Calculated properties

| compound | symmetry | system | lab value | functional | remark | result |
|---|---|---|---|---|---|---|
| C4Cl3CoO4Si | R3, No. 146 | - | - | HSE06+D3(BJ) | - | calculated direct gap E_g,dir 5.430 eV; shear modulus (VRH average) 3.25 GPa; modulus of elasticity (Hill average) 8.57 GPa; c11 13.44 GPa; c12 7.56 GPa; c13 1.97 GPa |
| BaMgO6TaY | F-43m, No. 216 | - | - | rMS-RPBEl | - | ΔH_f -2.76 eV atom⁻¹ |
| rutile vanadium dioxide | - | collinear uudd ordering | - | MS-PBEl | - | total magnetic moment per atom 0.00 μ_B/atom |
| Mo2S2SeTe5W2 | Cm, No. 8 | biaxial ε_∥ = -1.5%, (001) plane | - | HSE06+D3 | - | V/N 22.6 A^3/atom |
| F6Fr2Ni | Fm-3m, No. 225 | - | - | MN12-SX | - | photon energy at which the absorption coefficient reaches 10 μm⁻¹ 5.730 eV; reflectance at 589 nm 4.787 %; index of refraction n for 589 nm light 1.560; 589 nm extinction coefficient 0.000; index of refraction n for 193 nm light 1.141; 193 nm extinction coefficient 0.370 |
| CaMo2O8Sr | I-4, No. 82 | - | - | r2SCAN meta-GGA | doubtful: two programs disagree under PBEsol | 193 nm extinction coefficient 0.641 |
| C10H4Cl2N4S4 | P21/c | - | - | optB86b-vdW | - | calculated E_g 1.51 eV |
| BHf4P3 | Pm-3m, No. 221 | - | - | AM05 | - | ΔH_f -1.13 eV atom⁻¹ |
| YCoIn5 | P4/mmm | +1.6% uniaxial strain along [001] | - | BLYP | - | V/N 24.6 A^3/atom |
| Hg2SSe3Zn2 | P3m1, No. 156 | biaxial ε_∥ = +1.6%, (0001) plane | - | HSE06 hybrid DFT | - | (0001) out-of-plane strain -1.080 % |
| CoIr2W | Ama2, No. 40 | - | - | DFT (PBEsol) | - | V/N 13.4 A^3/atom |
| SnCdZn2O4 | P3m1 | - | - | PBEsol+D3(BJ) | doubtful: it includes the strain energy of another functional's geometry | ΔH_f -1.16 eV atom⁻¹ |
| ε-indium sulfide | - | under uniaxial strain of +1% in the [11-20] direction | unstrained In2S3 (β, I41/amd): smallest direct gap = 2.03 eV (300 K, optical) | SCAN0 | - | calculated direct gap E_g,dir 2.623 eV |
| Pt3S4Se6V2 | P3m1, No. 156 | - | - | PBEsol+DMFT | - | max. long-lived d moment (PM state) 1.406 Bohr magnetons; largest instantaneous d-shell magnetic moment 2.109 Bohr magnetons; mass enhancement factor 2.192 |
| ScTa2In4 | I4/mmm | - | - | DFT (PBEsol) | - | ΔH_f -0.05 eV atom⁻¹ |
| Pt2Ag5Au5 | Pmmm | -1% uniaxial strain along [010] | - | EAM (force field) | - | V/N 16.3 A^3/atom |